First-principles data

Formula & System & Functional & Remark & Result \\
\hline
SiO2(101) (α-cristobalite, 4.9 single silanols/nm²) & band of the bend of CH bonded to two C and Ru (mixed with the Si-O stretch of OH bonded to Ru and Si; the 5th highest in wavenumber of 5 such; 7 modes per cell) at the reacting site after the step O-H* + RuCp2 → O-Ru(C5H5)* + CpH, 1.6 nm² cell & r2SCAN+rVV10 & such values missed their lab check in r2SCAN+rVV10; the product may have lower forms & min. harmonic freq. in the band 818 cm-1; ω_harm (highest mode of the band) 903 cm-1; harmonic vibrational frequency for an electric field normal to the surface 857 cm-1; harmonic IR band position for light polarized parallel to the surface 852 cm-1 \\
scission of CNH2* into CNH* and H* on γ-TiAl(110) terminated by Al & - & RPBE//rev-vdW-DF2 & not checked against measurements & ΔrE for separately adsorbed species -0.16 eV \\